Calculated properties

Task: estimate the PBEsol result for In2GaSbAs2 [P3m1] (+1.6% uniaxial strain along [0001]).
Answer: mean strain normal to the load axis -0.399 %

Task: estimate the PBEsol result for hexagonal CdTe [P6_3mc] ((0001) plane strained biaxially by +1.6%).
Answer: lowest q = 0 optical phonon frequency ν_opt (minus sign if imaginary) 28.15 1/cm

Task: estimate the MACE-MPA-0 (machine-learned potential) result for wurtzite InAs.
Answer: B0 53 GPa
Experiment gives InAs (4-coordinated, F-43m) a bulk modulus of 59.2 GPa.

Task: estimate the MS2 result for SrSnO3 [R-3] (same cell size and shape as CdSnO3).
Answer: average electron effective mass 0.36 m₀

Task: estimate the PBEsol result for Al2Zr2O7 [C2/m].
Answer: direction-averaged hole mass mh (harmonic mean) 1.618 m₀

Task: estimate the rVV10 result for Sc2Ge2Te5 [P-3m1] ((0001) plane strained biaxially by -2%).
Answer: calculated bandgap 0.55 eV

Task: estimate the PBEsol result for RuCu2Al6 [Fmmm] (remark: doubtful).
Answer: electronic density of states near the Fermi level (within about 0.4 eV) 0.449 states/eV per atom

Q: What does SevenNet-0 (machine-learned potential) give for Fe2CuNi5 [Pmmm]?
A: The B0 is 166 GPa.